First-principles data

According to vdW-DF2, benzene adsorbed on bare Ru(0001) (intact molecule, surface coverage 0.99 nm^-2) has a min. d(C–Ru), adsorbate C to surface Ru of 2.35 Å.